DFT results

AlPt2Tm (#194), element: Al by r2SCAN, with a core hole → average Al 2p3/2 binding energy (core-hole method) 72.47 eV, largest Al 2p3/2 core-level shift between any two sites 0.00 eV
RuCu2AlSi (P4/nmm), element: Al by r2SCAN, with a core hole → average Al 2p3/2 binding energy (core-hole method) 72.76 eV, largest Al 2p3/2 core-level shift between any two sites 0.00 eV
Al2YSi2 (#164), element: Al by r2SCAN, with a core hole → average Al 2p3/2 binding energy (core-hole method) 73.14 eV, largest Al 2p3/2 core-level shift between any two sites 0.00 eV
AlTm2B6 (#55), element: Al by r2SCAN, with a core hole → average Al 2p3/2 binding energy (core-hole method) 73.15 eV, largest Al 2p3/2 core-level shift between any two sites 0.00 eV